DFT results

optB88-vdW//r2SCAN+rVV10 run on a-Al2O3 with a surface OH coverage of 7.2 per nm², full inhibitor layer of methanethiol (bound by MeSH + OH* → CH3S* + H2O), 1.11 nm² cell, 4.5 molecules per nm² (remark: r2SCAN+rVV10 missed its lab check on layers' densities and losses; one patch of a glass that a learned potential made; the full layer is unfavourable at 200 °C and 100 Pa; the slab has a lower form) finished: mean reaction energy per molecule = 0.21 eV, reaction energy of putting back the most weakly held molecule = 0.19 eV
optB88-vdW//r2SCAN+rVV10 run on bare Cu(111), full inhibitor layer of butanoic acid (bound by nPrCOOH → C4H7O2* + ½ H2), 1.48 nm² cell, 6.1 molecules per nm² (remark: r2SCAN+rVV10 missed its lab check on layers' densities and losses) finished: mean reaction energy per molecule = -0.87 eV, reaction energy of putting back the most weakly held molecule = -0.81 eV
rev-vdW-DF2//r2SCAN+rVV10 run on bare tungsten(110), full inhibitor layer of thiophene (bound by thiophene → C4H4S*), 1.48 nm² cell, 2.7 molecules per nm² (remark: r2SCAN+rVV10 missed its lab check on layers' densities and losses) finished: mean reaction energy per molecule = -3.84 eV, reaction energy of putting back the most weakly held molecule = -3.08 eV
RPBE//r2SCAN+rVV10 run on clean (100)-oriented TiN surface, full inhibitor layer of 1,2,4-triazole (bound by triazole → C2H2N3* + ½ H2), 1.78 nm² cell, 5.6 molecules per nm² (remark: r2SCAN+rVV10 missed its lab check on layers' densities and losses) finished: mean reaction energy per molecule = -0.54 eV, reaction energy of putting back the most weakly held molecule = 0.46 eV
ωB97M-V//r2SCAN+rVV10 run on a-Si3N4 slab terminated by NH2 (4.3 nm⁻²) and NH (4.3 nm⁻²), full inhibitor layer of octylphosphonic acid (bound by OctPO3H2 + NH2* → PC8H18O3* + NH3), 1.16 nm² cell, 4.3 molecules per nm² (remark: r2SCAN+rVV10 missed its lab check on layers' densities and losses; one patch of a glass that a learned potential made; the slab has a lower form) finished: mean reaction energy per molecule = -1.81 eV, reaction energy of putting back the most weakly held molecule = -1.85 eV
RPBE//r2SCAN+rVV10 run on bare ruthenium(0001), full inhibitor layer of CF3C2H4SH (bound by CF3C2H4SH → C3H4SF3* + ½ H2), 1.57 nm² cell, 5.7 molecules per nm² (remark: r2SCAN+rVV10 missed its lab check on layers' densities and losses) finished: mean reaction energy per molecule = -0.72 eV, reaction energy of putting back the most weakly held molecule = 0.41 eV
RPBE//r2SCAN+rVV10 run on bare molybdenum(110), full inhibitor layer of 1,3-diisopropylimidazol-2-ylidene (bound by IiPr → C9H15N2* + ½ H2), 1.54 nm² cell, 2.0 molecules per nm² (remark: r2SCAN+rVV10 missed its lab check on layers' densities and losses) finished: mean reaction energy per molecule = 0.14 eV, reaction energy of putting back the most weakly held molecule = 0.98 eV
optB88-vdW//r2SCAN+rVV10 run on a-SiO2 with a surface OH coverage of 4.1 per nm², full inhibitor layer of benzoic acid (bound by PhCOOH + OH* → C7H5O2* + H2O), 1.45 nm² cell, 3.4 molecules per nm² (remark: r2SCAN+rVV10 missed its lab check on layers' densities and losses; one patch of a glass that a learned potential made; the slab has a lower form) finished: mean reaction energy per molecule = -0.22 eV, reaction energy of putting back the most weakly held molecule = -0.10 eV